Computed values

| crystal | system | method | remark | E$_B$(Hf 4f7/2) − E$_B$(substrate Hf 4f7/2) [eV] |
|---|---|---|---|---|
| HfO$_2$($\bar{1}$11) (monoclinic, hydroxylated, 2.3 terminal OH nm⁻² + 2.3 bridging OH nm⁻²) | surface Hf atom (bonded to 6 O, and to O of the adsorbate; 1.6 Å below the adsorbate-free surface's top heavy atom) beside the adsorbed product of the step O-GaEt2* + H2O → O-GaEt(OH)* + C2H6 (earlier: GaEt3 binds at O-H and loses Et as C2H6), at a coverage of 0.76/nm² | HSE06 ΔSCF on r2SCAN+rVV10 geometries | its lab check passed, but had no case like this; the product may have lower forms; less sure for a transition metal in a compound | 0.16 |